Relaxed structures from a DFT study of N on O's site near the interface of Al2O3 on Al0.25Ga0.75N(0001)

They can include metastable forms and reference structures, such as a clean host or a free molecule. Learned potentials proposed many of the starting structures, and made any amorphous part.

A periodic cell (Al71Ga56H4N76O78, charge +1), relaxed in r2SCAN:
285
Lattice="11.4785 0 0 -0.4415 11.47 0 -0.3357 -0.4538 23.5157" pbc="T T T"
N 3.507 0.899 0
N 5.587 3.186 0.017
N 2.548 3.999 0.104
N 10.962 4.811 0.122
N 7.862 5.513 0.068
N 0.821 10.104 0.075
N 0.368 1.694 0.197
N 8.744 2.413 0.153
N 4.727 6.299 0.222
N 6.935 8.614 0.176
N 6.549 0.174 0.314
N 1.748 7.087 0.281
N 10.055 7.861 0.325
N 3.959 9.325 0.265
N 9.129 10.944 0.32
Al 5.189 1.46 0.728
Ga 2.188 2.185 0.725
Ga 7.377 3.737 0.696
Ga 10.493 3.021 0.762
Ga 4.329 4.476 0.775
Ga 1.234 5.262 0.809
Ga 9.586 6.021 0.821
Ga 6.559 6.785 0.788
Ga 2.581 10.627 0.769
Ga 10.968 11.351 0.814
Al 8.296 0.732 0.882
Al 3.494 7.577 0.865
Ga 0.368 8.362 0.861
Ga 8.68 9.114 0.897
Al 5.677 9.846 0.864
N 5.175 1.403 2.665
N 2.159 2.175 2.696
N 10.52 2.98 2.71
N 7.399 3.735 2.684
N 4.32 4.494 2.725
N 6.529 6.809 2.739
N 3.401 7.564 2.744
N 5.665 9.9 2.749
N 2.56 10.678 2.724
N 8.244 0.693 2.759
N 1.247 5.308 2.758
N 9.616 6.024 2.769
N 0.399 8.313 2.798
N 8.728 9.102 2.813
N 10.953 11.38 2.753
Al 6.506 0.191 3.342
Al 3.448 0.94 3.34
Ga 5.642 3.2 3.327
Ga 2.552 3.981 3.35
Ga 0.369 1.706 3.358
Ga 8.738 2.484 3.358
Ga 10.954 4.756 3.386
Ga 7.835 5.512 3.365
Ga 4.758 6.29 3.359
Al 1.686 7.05 3.384
Ga 10.071 7.818 3.387
Ga 6.957 8.589 3.411
Ga 3.875 9.37 3.355
Ga 0.813 10.123 3.399
Ga 9.166 10.901 3.396
N 6.518 0.185 5.241
N 3.406 0.902 5.256
N 0.311 1.729 5.315
N 8.78 2.484 5.315
N 5.644 3.22 5.281
N 2.543 3.981 5.3
N 10.926 4.712 5.345
N 7.808 5.549 5.317
N 4.795 6.316 5.314
N 1.664 7.038 5.28
N 10.032 7.845 5.336
N 3.839 9.389 5.305
N 0.825 10.131 5.344
N 9.169 10.844 5.347
N 6.987 8.565 5.361
Ga 8.282 0.687 5.925
Ga 5.176 1.436 5.906
Ga 2.097 2.196 5.947
Al 10.501 2.964 5.95
Ga 7.412 3.739 5.925
Ga 4.319 4.511 5.898
Ga 9.603 6.032 5.923
Al 6.526 6.809 5.918
Ga 3.429 7.582 5.923
Ga 0.345 8.331 5.938
Al 8.732 9.091 5.934
Ga 5.632 9.873 5.917
Al 2.55 10.636 5.925
Ga 11.387 -0.077 5.959
Ga 1.22 5.259 5.956
N 4.264 4.497 7.84
N 6.523 6.807 7.809
N 8.746 9.1 7.83
N 2.563 10.607 7.824
N -0.064 -0.048 7.917
N 8.279 0.711 7.884
N 5.158 1.452 7.858
N 2.053 2.231 7.927
N 10.489 2.908 7.862
N 7.428 3.704 7.88
N 1.244 5.227 7.933
N 9.608 6.017 7.867
N 3.43 7.62 7.88
N 0.341 8.317 7.887
N 5.58 9.878 7.866
Ga 4.752 6.293 8.435
Ga 6.955 8.618 8.443
Ga 6.499 0.194 8.5
Ga 3.392 0.922 8.502
Al 0.322 1.691 8.537
Al 8.738 2.452 8.466
Ga 5.619 3.241 8.454
Al 2.566 3.973 8.483
Ga 10.896 4.724 8.505
Ga 7.833 5.526 8.476
Ga 1.67 7.056 8.508
Ga 10.051 7.796 8.509
Al 3.851 9.379 8.47
Ga 0.802 10.097 8.529
Ga 9.187 10.888 8.494
N 8.756 2.469 10.353
N 5.584 3.275 10.401
N 2.638 3.981 10.397
N 7.798 5.537 10.428
N 4.754 6.264 10.368
N 6.924 8.694 10.38
N 3.845 9.414 10.369
N 9.199 10.886 10.439
N 6.455 0.202 10.466
N 3.364 0.888 10.473
N 0.289 1.683 10.49
N 10.856 4.7 10.479
N 1.677 7.031 10.487
N 10.048 7.763 10.46
N 0.84 10.048 10.494
Ga 7.389 3.717 10.927
Ga 1.215 5.202 10.882
Ga 5.119 1.505 11.023
Ga 2.077 2.221 11.036
Al 10.439 2.932 11.033
Al 4.356 4.552 11.027
Ga 6.494 6.866 10.968
Ga 3.478 7.599 10.969
Ga 8.734 9.112 10.993
Al 5.585 9.906 10.986
Ga 8.271 0.683 11.067
Ga 0.325 8.265 11.148
Al 2.54 10.601 11.097
Ga -0.077 -0.188 11.169
Ga 9.524 6.016 11.184
H 8.312 0.692 12.603
O 1.13 4.978 12.716
O 6.57 7.34 12.743
O 5.322 9.905 12.73
O 7.306 3.365 12.767
O 4.655 4.706 12.842
O 3.847 7.49 12.78
O 9.028 8.982 12.821
O 4.736 1.981 12.865
O 10.392 2.974 12.865
O 2.568 10.802 12.899
O 1.889 2.393 12.965
O 8.965 6.126 13.018
O 0.21 7.877 13.049
O -0.274 10.685 12.965
Al 0.535 3.509 13.6
Al 8.129 7.673 13.56
Al 8.746 2.863 13.746
Al 5.671 3.344 13.65
Al 5.303 8.296 13.695
Al 3.959 6.065 13.81
Al 0.813 6.37 13.77
Al 4.142 10.709 13.817
Al 10.524 9.189 13.946
Al 3.31 2.069 13.977
Al 1.091 11.141 14.153
O 8.637 1.302 14.639
O -0.405 5.447 14.621
O 2.383 6.14 14.66
O 5.475 0.371 14.848
Al 9.303 5.735 14.806
O 6.925 8.592 14.77
O 0.386 0.88 14.903
O 5.072 6.79 14.932
O 4.209 9.294 14.864
O 3.032 0.633 15.028
O 4.101 3.31 15.002
O 8.992 3.978 15.045
O 9.527 7.64 14.992
O 6.664 2.902 15.109
O 0.714 9.665 15.122
O 9.427 10.232 15.125
Al 10.141 0.482 15.214
O 0.861 3.436 15.331
Al 6.962 1.102 15.438
O 7.474 5.857 15.594
Al 7.941 9.615 15.856
Al 6.487 7.262 16.018
Al 7.471 4.137 16.187
Al -0.14 4.799 16.308
Al 4.383 0.621 16.378
Al 0.57 2.005 16.394
Al 2.334 6.317 16.427
O 7.18 11.093 16.435
Al 4.024 8.973 16.549
O 10.37 1.312 16.739
Al 4.248 3.77 16.685
O 2.513 8.062 16.714
Al 0.999 9.084 16.747
O 9.722 5.726 16.799
O 0.729 6.158 16.927
Al 9.598 7.513 16.926
O 7.952 8.253 17.007
O 5.928 1.374 17.084
O 5.298 7.919 17.244
O 5.855 4.312 17.255
O 3.208 5.053 17.323
O 10.81 8.785 17.274
O 3.951 10.571 17.339
O 3.358 1.951 17.422
O -0.179 3.447 17.509
N 1.834 1.365 17.688
O 8.483 3.719 17.655
Al 9.648 2.423 17.9
Al 7.082 0.4 17.961
O 1.588 9.759 18.345
Al 9.084 5.279 18.541
O 8.497 1.148 18.602
O 9.698 7.111 18.843
Al 10.38 9.331 18.917
Al 1.664 -0.084 19.021
Al 5.087 7.569 18.972
O -0.535 11.06 19.023
Al 5.924 4.559 19.058
O 5.944 10.722 19.105
O 8.78 10.08 19.223
Al 3.414 2.259 19.286
Al 0.29 3.419 19.316
O 2.146 3.594 19.301
Al 2.911 5.254 19.275
O 4.656 5.898 19.29
O 3.752 8.697 19.304
Al 4.146 10.505 19.26
O 10.604 2.092 19.424
O 1.676 6.57 19.379
O 3.454 0.447 19.533
Al 9.887 0.437 19.519
O 10.65 4.865 19.465
Al 1.947 8.361 19.542
O 4.922 3.162 19.576
O 7.538 5.147 19.567
Al -0.21 6.601 19.667
Al 7.189 9.611 19.682
O 6.525 8.035 19.793
O 0.113 8.46 19.931
O 1.594 -0.37 20.993
O 6.762 1.967 21.232
O 0.53 3.554 21.217
O 3.07 5.055 21.192
O 4.024 10.488 21.231
O 9.356 0.56 21.263
O 3.372 2.196 21.291
O 5.822 4.689 21.441
O 10.817 6.308 21.442
O 2.045 8.571 21.362
Al 5.33 2.873 21.518
O 8.947 3.787 21.465
Al 7.617 5.077 21.523
O 7.287 9.693 21.462
Al 3.188 0.311 21.568
O 8.035 6.866 21.6
O 4.85 7.547 21.587
O 10.058 9.225 21.638
Al 0.484 9.52 21.649
Al 2.217 3.587 21.746
Al 10.595 4.494 21.731
Al 6.648 8.024 21.747
Al 8.383 2.049 21.776
Al 4.493 5.815 21.884
Al 3.676 8.885 21.922
Al 9.644 7.487 22.015
Al 8.782 10.428 22.015
H 0.019 1.218 22.691
H 6.243 -0.305 22.804
H 1.38 6.661 22.776

A periodic cell (Al71Ga56H4N76O78, charge +3), relaxed in r2SCAN:
285
Lattice="11.4785 0 0 -0.4415 11.47 0 -0.3357 -0.4538 23.5157" pbc="T T T"
N 3.509 0.901 0.028
N 5.597 3.175 0.031
N 2.551 3.985 0.082
N 10.983 4.764 0.091
N 7.885 5.48 0.069
N 0.804 10.079 0.073
N 0.373 1.67 0.21
N 8.75 2.382 0.168
N 4.736 6.293 0.222
N 6.941 8.592 0.187
N 6.553 0.163 0.327
N 1.756 7.076 0.276
N 10.065 7.829 0.326
N 3.963 9.337 0.252
N 9.133 10.918 0.327
Al 5.196 1.455 0.744
Ga 2.187 2.184 0.736
Ga 7.381 3.714 0.705
Ga 10.5 2.994 0.767
Ga 4.334 4.467 0.766
Ga 1.245 5.248 0.794
Ga 9.611 5.983 0.811
Ga 6.572 6.758 0.786
Ga 2.573 10.62 0.766
Ga 10.97 11.332 0.824
Al 8.3 0.708 0.9
Al 3.503 7.577 0.851
Ga 0.373 8.34 0.865
Ga 8.69 9.082 0.902
Al 5.681 9.835 0.868
N 5.181 1.397 2.683
N 2.16 2.175 2.705
N 10.523 2.97 2.72
N 7.407 3.724 2.697
N 4.323 4.49 2.722
N 1.252 5.304 2.749
N 6.538 6.799 2.739
N 3.407 7.565 2.737
N 2.558 10.674 2.724
N 8.25 0.682 2.779
N 9.628 6.011 2.765
N 0.404 8.307 2.802
N 8.737 9.094 2.822
N 5.669 9.897 2.758
N 10.954 11.373 2.766
Al 3.448 0.936 3.339
Ga 5.644 3.199 3.324
Ga 2.556 3.981 3.345
Ga 4.762 6.288 3.346
Ga 3.874 9.368 3.349
Al 6.511 0.187 3.352
Ga 0.374 1.7 3.36
Ga 8.744 2.475 3.366
Ga 10.966 4.749 3.381
Ga 7.846 5.506 3.357
Al 1.693 7.046 3.376
Ga 10.08 7.807 3.383
Ga 6.962 8.581 3.404
Ga 0.817 10.116 3.4
Ga 9.171 10.891 3.405
N 6.526 0.19 5.268
N 3.405 0.904 5.261
N 0.317 1.731 5.324
N 8.784 2.483 5.343
N 5.644 3.226 5.287
N 2.546 3.986 5.301
N 10.933 4.716 5.346
N 7.815 5.555 5.317
N 4.797 6.324 5.309
N 1.668 7.045 5.279
N 10.038 7.849 5.34
N 3.838 9.397 5.306
N 6.992 8.571 5.363
N 0.828 10.136 5.352
N 9.172 10.851 5.375
Ga 8.287 0.691 5.932
Ga 5.168 1.446 5.894
Ga 2.102 2.204 5.942
Al 10.515 2.973 5.943
Ga 7.41 3.752 5.91
Ga 4.319 4.523 5.886
Ga 1.228 5.267 5.945
Ga 9.61 6.036 5.912
Al 6.529 6.815 5.905
Ga 3.432 7.589 5.913
Ga 0.35 8.337 5.936
Al 8.735 9.089 5.928
Ga 5.63 9.868 5.903
Al 2.551 10.64 5.929
Ga -0.078 -0.071 5.956
N 4.265 4.514 7.834
N 6.524 6.827 7.802
N 8.748 9.107 7.839
N 2.56 10.621 7.841
N -0.054 -0.033 7.935
N 5.144 1.468 7.862
N 2.055 2.245 7.932
N 10.505 2.929 7.867
N 7.427 3.728 7.88
N 1.253 5.246 7.931
N 9.614 6.03 7.863
N 3.433 7.637 7.876
N 0.344 8.339 7.897
N 5.573 9.882 7.867
N 8.282 0.726 7.972
Ga 6.445 0.191 8.447
Al 8.757 2.517 8.419
Ga 5.613 3.262 8.435
Ga 4.751 6.311 8.42
Ga 6.952 8.629 8.438
Ga 3.378 0.937 8.511
Al 0.334 1.711 8.54
Al 2.571 3.989 8.475
Ga 10.914 4.753 8.491
Ga 7.836 5.556 8.456
Ga 1.678 7.073 8.495
Ga 10.06 7.802 8.501
Al 3.843 9.387 8.474
Ga 0.807 10.111 8.549
Ga 9.227 10.868 8.461
N 8.773 2.522 10.364
N 5.582 3.293 10.385
N 2.644 4.002 10.394
N 7.804 5.57 10.415
N 4.757 6.292 10.353
N 6.926 8.726 10.38
N 3.844 9.441 10.382
N 6.446 0.226 10.494
N 3.357 0.905 10.494
N 0.296 1.709 10.505
N 10.87 4.736 10.472
N 1.682 7.064 10.478
N 10.047 7.79 10.457
N 0.821 10.082 10.544
N 9.206 10.914 10.5
Ga 8.262 0.718 10.567
Ga 7.364 3.773 10.898
Ga 1.233 5.236 10.87
Ga 5.095 1.546 11.029
Al 10.481 2.981 11.03
Al 4.359 4.583 11.011
Ga 6.488 6.89 10.959
Ga 3.481 7.616 10.97
Ga 8.728 9.109 11.004
Al 5.578 9.91 11.007
Ga 2.083 2.258 11.065
Ga 0.327 8.278 11.136
Al 2.538 10.618 11.123
Ga -0.054 -0.131 11.226
Ga 9.531 6.039 11.167
O 7.31 3.373 12.729
O 1.181 5.048 12.708
O 6.575 7.378 12.728
O 4.689 4.734 12.806
O 3.852 7.506 12.778
O 9.036 9.01 12.835
O 5.332 9.948 12.753
O 4.744 1.986 12.864
O 10.418 3.046 12.854
O 2.549 10.792 12.935
O 1.881 2.453 13
O 8.968 6.136 13.003
O 0.217 7.925 13.046
O -0.358 10.854 13.098
H 8.566 0.472 13.354
Al 5.677 3.352 13.646
Al 0.544 3.628 13.635
Al 8.123 7.686 13.556
Al 8.764 2.974 13.681
Al 5.3 8.309 13.705
Al 3.97 6.07 13.803
Al 0.846 6.427 13.771
Al 4.13 10.724 13.851
Al 3.319 2.127 13.994
Al 10.543 9.15 13.989
O 8.793 1.101 14.055
Al 1.159 11.126 14.231
O -0.377 5.422 14.573
O 2.395 6.185 14.669
Al 9.315 5.742 14.777
O 6.941 8.61 14.768
O 5.451 0.395 14.87
O 4.231 3.385 14.932
O 5.095 6.798 14.91
O 4.205 9.298 14.872
Al 10.295 0.392 15.033
O 3.057 0.681 15.041
O 9.045 3.967 15.048
O 9.585 7.632 14.974
O 6.849 2.803 15.055
O 0.702 9.628 15.145
O 9.429 10.194 15.139
O 0.526 0.782 15.168
O 0.843 3.41 15.369
O 7.496 5.853 15.506
Al 6.858 1.081 15.553
Al 7.947 9.602 15.89
Al 6.488 7.251 16.006
Al 7.49 4.155 16.181
Al -0.16 4.816 16.288
Al 4.359 0.756 16.44
O 10.044 1.498 16.364
Al 2.333 6.365 16.44
O 7.25 11.148 16.402
Al 0.393 2.036 16.467
Al 3.997 9.015 16.565
Al 4.273 3.805 16.667
O 9.709 5.729 16.798
O 2.477 8.112 16.756
Al 0.949 9.118 16.821
O 0.718 6.157 16.909
Al 9.617 7.504 16.89
O 7.959 8.192 16.976
O 6.018 1.368 17.123
O 5.908 4.354 17.204
O 5.297 7.954 17.222
O 3.634 2.238 17.303
O 3.269 5.142 17.285
O 10.766 8.783 17.335
O 3.902 10.639 17.305
O -0.339 3.47 17.46
O 8.446 3.726 17.663
Al 9.563 2.4 17.774
Al 7.117 0.372 18.004
N 0.814 1.473 18.377
O 1.537 9.827 18.401
O 8.534 1.162 18.635
Al 9.108 5.253 18.563
O 9.724 7.096 18.892
Al 5.071 7.582 18.95
Al 5.97 4.559 19.032
O 10.856 1.736 19.062
Al 3.503 2.299 19.127
Al 10.211 9.057 19.057
O 8.597 10.005 19.101
O 5.854 10.747 19.099
Al 0.441 3.317 19.203
O 2.242 3.632 19.215
Al 4.012 10.561 19.207
Al 1.43 -0.129 19.256
Al 2.974 5.273 19.251
O 4.704 5.898 19.282
O 3.731 8.715 19.259
O 3.278 0.515 19.377
O 1.717 6.548 19.358
O -0.678 10.729 19.36
Al 9.797 0.22 19.501
O 10.696 4.77 19.453
Al 1.938 8.352 19.542
O 4.998 3.164 19.585
O 7.575 5.133 19.581
Al -0.145 6.514 19.698
Al 7.048 9.625 19.732
O 6.498 8.017 19.803
O 0.131 8.341 19.974
O 1.569 -0.349 21.103
O 0.554 3.402 21.122
O 9.338 0.523 21.228
O 3.077 5.039 21.179
O 3.944 10.546 21.159
O 6.745 1.908 21.253
O 3.428 2.188 21.287
O 8.964 3.705 21.429
O 10.814 6.214 21.442
O 2.051 8.589 21.353
Al 5.33 2.858 21.506
O 5.835 4.683 21.463
Al 7.627 5.04 21.535
O 7.237 9.694 21.488
Al 3.165 0.362 21.617
O 8.027 6.837 21.604
O 4.83 7.557 21.59
O 9.997 9.154 21.582
Al 2.246 3.548 21.718
Al 10.627 4.392 21.687
Al 0.463 9.487 21.655
Al 8.356 2 21.801
Al 6.639 7.992 21.763
Al 4.495 5.81 21.882
Al 3.676 8.923 21.905
Al 9.645 7.413 22.018
Al 8.762 10.391 22.03
H 0.036 1.19 22.704
H 6.257 -0.296 22.817
H 1.388 6.653 22.771

A periodic cell (Al71Ga56H4N76O78, charge -1), relaxed in r2SCAN:
285
Lattice="11.4785 0 0 -0.4415 11.47 0 -0.3357 -0.4538 23.5157" pbc="T T T"
N 3.499 0.878 0.018
N 10.95 4.773 0.042
N 5.579 3.167 0.077
N 2.529 3.995 0.097
N 7.841 5.483 0.084
N 0.796 10.078 0.069
N 0.356 1.667 0.193
N 8.719 2.385 0.16
N 4.714 6.284 0.242
N 6.92 8.578 0.201
N 6.534 0.15 0.33
N 1.735 7.073 0.286
N 10.04 7.827 0.338
N 3.943 9.314 0.276
N 9.109 10.905 0.343
Al 5.174 1.451 0.733
Ga 2.185 2.177 0.698
Ga 10.478 3.006 0.719
Ga 7.344 3.706 0.691
Ga 4.314 4.448 0.766
Ga 1.204 5.235 0.765
Ga 9.588 5.968 0.781
Ga 6.544 6.748 0.797
Ga 2.562 10.62 0.756
Ga 10.954 11.33 0.803
Al 8.281 0.709 0.885
Al 3.48 7.561 0.861
Ga 0.353 8.339 0.852
Ga 8.667 9.073 0.906
Al 5.663 9.824 0.868
N 5.165 1.38 2.686
N 2.147 2.161 2.693
N 10.51 2.961 2.693
N 7.393 3.716 2.701
N 4.305 4.481 2.738
N 1.229 5.293 2.742
N 3.389 7.55 2.749
N 2.543 10.661 2.727
N 8.233 0.672 2.768
N 9.611 5.998 2.755
N 6.518 6.788 2.755
N 0.387 8.297 2.799
N 8.719 9.079 2.826
N 5.654 9.882 2.759
N 10.942 11.363 2.753
Al 6.495 0.175 3.345
Al 3.433 0.926 3.334
Ga 0.36 1.693 3.342
Ga 8.733 2.467 3.349
Ga 5.63 3.185 3.318
Ga 2.535 3.968 3.333
Ga 3.859 9.357 3.35
Ga 10.946 4.734 3.37
Ga 7.833 5.491 3.356
Ga 4.744 6.272 3.355
Al 1.671 7.03 3.371
Ga 10.063 7.79 3.376
Ga 6.946 8.57 3.411
Ga 0.801 10.106 3.395
Ga 9.158 10.882 3.392
N 6.513 0.171 5.249
N 3.395 0.89 5.258
N 0.304 1.715 5.311
N 8.778 2.467 5.317
N 5.636 3.207 5.285
N 2.533 3.969 5.296
N 10.92 4.696 5.34
N 7.806 5.537 5.317
N 4.787 6.307 5.319
N 1.655 7.025 5.276
N 10.027 7.828 5.335
N 3.83 9.381 5.306
N 0.817 10.119 5.347
N 6.981 8.555 5.366
N 9.165 10.831 5.35
Ga 8.278 0.673 5.927
Ga 5.166 1.423 5.903
Ga 2.088 2.186 5.944
Al 10.498 2.95 5.948
Ga 7.408 3.725 5.915
Ga 4.309 4.498 5.889
Ga 9.6 6.016 5.921
Al 6.523 6.797 5.91
Ga 3.419 7.573 5.915
Ga 0.338 8.318 5.936
Al 8.728 9.077 5.931
Ga 5.624 9.861 5.918
Al 2.541 10.626 5.927
Ga 11.382 -0.087 5.96
Ga 1.213 5.245 5.95
N 4.259 4.49 7.835
N 6.526 6.802 7.801
N 8.747 9.092 7.83
N 2.557 10.603 7.831
N -0.066 -0.054 7.924
N 8.277 0.7 7.89
N 5.149 1.44 7.858
N 2.048 2.224 7.928
N 10.49 2.899 7.863
N 7.432 3.693 7.874
N 1.243 5.22 7.931
N 9.611 6.006 7.867
N 3.422 7.619 7.872
N 0.339 8.311 7.89
N 5.575 9.87 7.869
Ga 5.619 3.231 8.441
Ga 4.749 6.295 8.414
Ga 6.955 8.613 8.443
Ga 6.492 0.189 8.506
Ga 3.384 0.919 8.518
Al 0.322 1.685 8.55
Al 8.741 2.443 8.468
Al 2.562 3.965 8.486
Ga 10.899 4.713 8.512
Ga 7.833 5.518 8.47
Ga 1.669 7.047 8.512
Ga 10.05 7.787 8.511
Al 3.846 9.374 8.475
Ga 0.798 10.091 8.542
Ga 9.187 10.879 8.505
N 4.758 6.278 10.334
N 8.768 2.462 10.354
N 5.593 3.27 10.379
N 2.642 3.979 10.399
N 7.803 5.533 10.42
N 6.929 8.697 10.378
N 3.843 9.413 10.373
N 6.447 0.205 10.47
N 3.353 0.89 10.49
N 0.291 1.681 10.502
N 10.866 4.693 10.486
N 1.681 7.027 10.487
N 10.052 7.756 10.459
N 0.838 10.043 10.511
N 9.205 10.881 10.452
Ga 7.395 3.711 10.922
Ga 1.224 5.199 10.906
Ga 5.109 1.516 11.039
Al 4.373 4.563 10.991
Ga 6.494 6.862 10.963
Ga 3.484 7.595 10.98
Ga 8.738 9.104 11.01
Al 5.584 9.905 10.995
Ga 8.268 0.68 11.072
Ga 2.07 2.231 11.086
Al 10.447 2.928 11.062
Al 2.541 10.598 11.124
Ga -0.071 -0.183 11.199
Ga 9.53 6.006 11.183
Ga 0.328 8.255 11.156
H 8.297 0.675 12.606
O 4.732 4.774 12.747
O 1.147 4.998 12.736
O 6.595 7.34 12.726
O 5.328 9.899 12.734
O 7.322 3.365 12.753
O 3.863 7.474 12.78
O 9.062 8.96 12.831
O 4.707 2.042 12.851
O 10.388 2.98 12.885
O 2.58 10.784 12.917
O 1.844 2.433 13.006
O 8.999 6.107 13.013
O -0.255 10.744 13.005
O 0.222 7.882 13.056
Al 5.672 3.397 13.632
Al 8.151 7.643 13.566
Al 0.484 3.582 13.709
Al 5.315 8.282 13.703
Al 8.74 2.851 13.764
Al 3.969 6.029 13.815
Al 0.814 6.379 13.803
Al 4.155 10.725 13.837
Al 3.295 2.183 14.003
Al 10.566 9.2 13.97
Al 1.12 11.179 14.217
O 8.671 1.277 14.626
O -0.384 5.338 14.604
O 2.386 6.191 14.662
O 5.522 0.408 14.807
O 4.12 3.569 14.84
Al 9.317 5.702 14.813
O 6.958 8.556 14.755
O 5.094 6.773 14.915
O 4.235 9.298 14.87
O 3.073 0.701 15.003
O 9.601 7.603 14.995
O 0.418 0.808 15.108
O 6.669 2.913 15.081
O 9.009 3.951 15.066
O 0.732 9.661 15.134
O 9.46 10.2 15.128
Al 10.146 0.455 15.296
Al 7.026 1.082 15.437
O 0.838 3.362 15.441
O 7.509 5.852 15.5
Al 7.994 9.535 15.853
Al 6.5 7.229 16.016
Al 7.471 4.144 16.183
Al 4.495 0.767 16.364
Al -0.146 4.749 16.364
Al 2.319 6.382 16.434
O 7.234 10.995 16.398
Al 0.522 1.944 16.629
Al 4.309 3.888 16.594
Al 4.014 9.038 16.565
O 2.489 8.131 16.742
O 10.257 1.295 16.812
O 9.712 5.696 16.837
Al 0.968 9.153 16.802
O 0.692 6.184 16.858
Al 9.648 7.478 16.934
O 6.136 1.337 17.029
O 7.973 8.153 16.979
O 3.811 2.281 17.124
O 5.901 4.453 17.204
O 5.298 7.951 17.22
O 3.247 5.157 17.279
O 10.785 8.811 17.316
O 3.938 10.669 17.294
O -0.303 3.449 17.579
O 8.423 3.71 17.678
Al 7.121 0.264 17.925
Al 9.544 2.399 17.99
N 1.41 1.527 18.265
O 1.548 9.845 18.387
Al 9.069 5.227 18.591
O 8.422 1.086 18.655
Al 3.177 2.209 18.794
O 9.729 7.148 18.875
Al 5.06 7.583 18.943
Al 5.882 4.542 19.03
Al 10.244 9.183 19.014
O 5.88 10.675 19.084
Al 1.458 -0.058 19.171
Al 0.451 3 19.238
O 8.639 10 19.188
Al 4.077 10.563 19.23
O 2.187 3.69 19.283
Al 2.924 5.284 19.27
O 4.649 5.922 19.3
O 1.676 6.596 19.339
O 3.73 8.728 19.257
O -0.682 10.891 19.279
O 3.481 0.523 19.527
O 10.417 2.07 19.528
O 4.831 3.18 19.526
Al 1.93 8.389 19.534
Al 9.786 0.377 19.571
O 10.577 4.838 19.576
O 7.502 5.133 19.584
Al -0.186 6.554 19.706
Al 7.083 9.591 19.738
O 6.486 7.992 19.815
O 0.117 8.433 19.975
O 1.601 -0.357 21.053
O 0.553 3.387 21.174
O 3.019 5.1 21.22
O 4.008 10.495 21.226
O 9.246 0.492 21.306
O 6.684 1.94 21.252
O 3.424 2.212 21.446
Al 5.217 2.841 21.362
O 2.048 8.575 21.36
Al 3.218 0.374 21.526
O 8.886 3.739 21.472
Al 10.593 4.407 21.527
O 5.778 4.667 21.459
Al 7.573 5.029 21.522
O 10.857 6.289 21.48
O 7.215 9.654 21.509
O 8.02 6.823 21.617
O 4.821 7.543 21.619
O 9.999 9.172 21.631
Al 0.467 9.505 21.63
Al 2.236 3.558 21.699
Al 8.31 2.015 21.77
Al 6.621 7.968 21.764
Al 4.464 5.803 21.895
Al 3.666 8.901 21.926
Al 9.639 7.428 22.023
Al 8.729 10.368 22.04
H 0.022 1.196 22.686
H 6.219 -0.318 22.819
H 1.366 6.648 22.78
